Simulation summary

Al3AsSb2 (I-4m2, tetragonal) / r2SCAN meta-GGA / lowest optical phonon frequency at Γ (imaginary shown as negative): 67.02 cm⁻¹ / isotropic average of the lattice thermal conductivity tensor at room temperature: 42.01 W m⁻¹ K⁻¹ / phonon thermal conductivity perpendicular to the c-axis at room temperature: 46.43 W m⁻¹ K⁻¹ / average κL at room temperature (isotopically pure): 43.34 W m⁻¹ K⁻¹
WO2 (Fm-3m, cubic), ε_biax = -1% in the (001) plane / HSE06 hybrid DFT / lowest optical phonon frequency at Γ (imaginary shown as negative): -178.9 cm⁻¹
Ba2Zn2SiPb (P-6m2, hexagonal) / vdW-DF / lowest optical phonon frequency at Γ (imaginary shown as negative): 34.97 cm⁻¹
A15 Nb3Si / SevenNet-0 (machine-learned potential) / lowest optical phonon frequency at Γ (imaginary shown as negative): 104.1 cm⁻¹
Li2Cu (I4/mmm), on the lattice of Ag2Cu / SevenNet-l3i5 (machine-learned potential) / lowest optical phonon frequency at Γ (imaginary shown as negative): 242.9 cm⁻¹
HgAsAlSeTe3 (P1, triclinic) / HSEsol / lowest optical phonon frequency at Γ (imaginary shown as negative): 36.90 cm⁻¹
B2CS (I-42d, tetragonal) / r2SCAN meta-GGA / lowest optical phonon frequency at Γ (imaginary shown as negative): 403.5 cm⁻¹ / isotropic average of the lattice thermal conductivity tensor at room temperature: 134.4 W m⁻¹ K⁻¹ / phonon thermal conductivity perpendicular to the c-axis at room temperature: 127.0 W m⁻¹ K⁻¹ / c-axis κ_lat at room temperature: 149.1 W m⁻¹ K⁻¹ / average κL at room temperature (isotopically pure): 153.8 W m⁻¹ K⁻¹
Cr4PdGaS8 (F-43m) / r2SCAN meta-GGA / lowest optical phonon frequency at Γ (imaginary shown as negative): -102.3 cm⁻¹
Ca2AlTaO6 (Fm-3m, cubic) / r2SCAN meta-GGA / lowest optical phonon frequency at Γ (imaginary shown as negative): -189.8 cm⁻¹
PtS (P42/mmc), -3% biaxial strain in the (100) plane / GFN1-xTB (tight binding) / lowest optical phonon frequency at Γ (imaginary shown as negative): 75.96 cm⁻¹
FeSi2 (Fm-3m, cubic), ε_biax = +3.6% in the (001) plane / DFT (PBEsol) / lowest optical phonon frequency at Γ (imaginary shown as negative): 273.7 cm⁻¹
CdAl2Te4 (P4/nbm, tetragonal) / DFT (PBEsol) / lowest optical phonon frequency at Γ (imaginary shown as negative): -54.34 cm⁻¹
Zn5S3SeTe (R3m) / DFT (PBEsol) / lowest optical phonon frequency at Γ (imaginary shown as negative): 34.79 cm⁻¹
ordered InP0.8Sb0.2 (Cm, monoclinic) / r2SCAN meta-GGA / lowest optical phonon frequency at Γ (imaginary shown as negative): 43.80 cm⁻¹
CaAgSeCl (R-3m, rhombohedral), ε_biax = +3% in the (0001) plane / r2SCAN+D3(BJ) / lowest optical phonon frequency at Γ (imaginary shown as negative): 47.12 cm⁻¹
BaMgIn3 (I-4m2), -0.5% biaxial strain in the (001) plane / DFT (PBEsol) / lowest optical phonon frequency at Γ (imaginary shown as negative): 48.30 cm⁻¹
Ge2Sc2S2Te3 (R3m, rhombohedral) / rVV10 / lowest optical phonon frequency at Γ (imaginary shown as negative): 36.71 cm⁻¹
wurtzite CdO (P63mc), +2% uniaxial strain along [1-100] / SOGGA / lowest optical phonon frequency at Γ (imaginary shown as negative): 55.17 cm⁻¹
Sr2PtH4 (I4/mmm, tetragonal), ε_biax = -1% in the (001) plane / SevenNet-l3i5 (machine-learned potential) / lowest optical phonon frequency at Γ (imaginary shown as negative): 68.46 cm⁻¹
Pb2HgSnSe4 (P2/m) / PET-OMAD-S (machine-learned potential) / lowest optical phonon frequency at Γ (imaginary shown as negative): 27.27 cm⁻¹
FrGaO2 (I-42d, tetragonal), ε_biax = -1.2% in the (001) plane / r2SCAN+D3(BJ)-ATM / lowest optical phonon frequency at Γ (imaginary shown as negative): 42.81 cm⁻¹ / average high-frequency dielectric constant: 3.530 / orientationally averaged refractive index in the long-wavelength limit: 1.879 / signed birefringence (nε − nω): -0.007
SrAuSb (P-6m2, hexagonal), +1.6% strain along the [11-20] axis, no transverse cell relaxation / r2SCAN meta-GGA / lowest optical phonon frequency at Γ (imaginary shown as negative): 33.69 cm⁻¹
MgSn3O4 (Pmm2, orthorhombic) / r2SCAN+rVV10 / lowest optical phonon frequency at Γ (imaginary shown as negative): 82.66 cm⁻¹
MgGe5 (P-62m) / SevenNet-0 (machine-learned potential) / lowest optical phonon frequency at Γ (imaginary shown as negative): -54.38 cm⁻¹
Sc6Ga2N (Fm-3m, cubic) / DFT (PBEsol) / lowest optical phonon frequency at Γ (imaginary shown as negative): 84.72 cm⁻¹ / electron-phonon coupling strength λ: 0.275 / average distance an electron travels between collisions at room temperature: 4.907 nm
Ga3Al4Sb7 (I-4m2, tetragonal) / r2SCAN meta-GGA / lowest optical phonon frequency at Γ (imaginary shown as negative): 38.26 cm⁻¹ / isotropic average of the lattice thermal conductivity tensor at room temperature: 33.21 W m⁻¹ K⁻¹ / phonon thermal conductivity perpendicular to the c-axis at room temperature: 37.91 W m⁻¹ K⁻¹ / average κL at room temperature (isotopically pure): 33.90 W m⁻¹ K⁻¹
InGa2N2As (Imm2), -0.75% biaxial strain in the (001) plane / DFT (PBEsol) / lowest optical phonon frequency at Γ (imaginary shown as negative): 61.07 cm⁻¹
ordered Cs0.5Rb0.5LiS (P4mm, tetragonal) / SG4 / lowest optical phonon frequency at Γ (imaginary shown as negative): 66.11 cm⁻¹ / average high-frequency dielectric constant: 4.117 / orientationally averaged refractive index in the long-wavelength limit: 2.029 / signed birefringence (nε − nω): -0.051
ordered MgSe0.5Te0.5 (I-42d, tetragonal) / DFT (PBEsol) / lowest optical phonon frequency at Γ (imaginary shown as negative): 58.58 cm⁻¹ / isotropic average of the lattice thermal conductivity tensor at room temperature: 7.142 W m⁻¹ K⁻¹ / phonon thermal conductivity perpendicular to the c-axis at room temperature: 7.272 W m⁻¹ K⁻¹ / c-axis κ_lat at room temperature: 6.880 W m⁻¹ K⁻¹ / average κL at room temperature (isotopically pure): 7.375 W m⁻¹ K⁻¹
HfPd2Ag (P4/mmm, tetragonal) / r2SCAN meta-GGA / lowest optical phonon frequency at Γ (imaginary shown as negative): 39.45 cm⁻¹
Zr3MoIr2 (Cmmm) / r2SCAN meta-GGA / lowest optical phonon frequency at Γ (imaginary shown as negative): 97.29 cm⁻¹
KYO2 (P6_3/mmc, hexagonal) / DFT (PBEsol) / lowest optical phonon frequency at Γ (imaginary shown as negative): 54.04 cm⁻¹ / average high-frequency dielectric constant: 3.632 / orientationally averaged refractive index in the long-wavelength limit: 1.906 / signed birefringence (nε − nω): -0.147